Calculated properties

| Crystal | Space group | System | Theory | Ionisation energy [eV] | measured |
|---|---|---|---|---|---|
| InTe (indium monotelluride) | - | 2D form | LDA | 5.62 | - |
| CuPt-ordered Ga2AsSb | R3m | (11-20) surface, 10.6 Å film | LDA | 4.91 | - |
| In$_2$BSb$_3$ (100) surface | Imm2, no. 44 | t$_{film}$ = 8.4 Å | r2SCAN | 4.64 | - |
| GaAl3As4 | Cm | (010) surface, 6.0 Å film | HSE06@PBE | 5.82 | - |
| WO$_2$F$_2$ (tungsten difluoride dioxide) | Pmc2$_1$, no. 26 | 2D form, 1-layer slab | rev-vdW-DF2 | 9.03 | - |
| zinc-blende boron nitride (110) surface | - | t$_{film}$ = 10.3 Å | PBEsol | 6.65 | - |
| HfO$_2$ (hafnium oxide) | P2$_1$2$_1$2, no. 18 | (010) slab, t$_{film}$ = 10.3 Å | PBEsol | 4.23 | - |
| Sb3N5 | Cmcm | (001) surface, 15.6 Å film | PBEsol | 5.76 | - |
| CdTe (cadmium telluride) | - | (110) slab, t$_{film}$ = 9.2 Å | HSE06@PBE | 5.68 | ionisation energy = 5.78 eV ((110) face, photothreshold) |
| TlGaAlP$_3$ (010) surface | Imm2, no. 44 | t$_{film}$ = 8.0 Å | HSE06@PBE | 5.58 | - |
| ordered Ge$_{0.5}$Si$_{0.5}$O$_2$ (010) surface | P2$_1$2$_1$2, no. 18 | t$_{film}$ = 4.7 Å | PBE | 7.72 | - |
| 1T-PtSe2 | P-3m1 | sheet, 2 layers | PBE | 4.73 | - |